## amorphous form of InGaZnO4, In atom (neighbours O at 2.05, 2.06, 2.16 and 2.25 Å; nearest metal In at 3.15 Å; 2.19 Å from the defect) at an O vacancy (charge +1; the missing O was bonded to 2 In and 1 Zn; nearest metals In at 1.9 Å, In at 2.2 Å, Zn at 2.5 Å, Ga at 3.4 Å and Ga at 3.6 Å)
LAK on r2SCAN geometries results
remark: not checked against measurements; a learned potential made the glass; the isotropic part lacks core polarization; this form is never the stable one in HSE06
isotropic ¹¹⁵In HFCC: 885 MHz
principal ¹¹⁵In hyperfine coupling constant of least magnitude: 840 MHz
¹¹⁵In HFCC (intermediate-magnitude principal component): 843 MHz
largest-magnitude principal value of the ¹¹⁵In hyperfine tensor: 971 MHz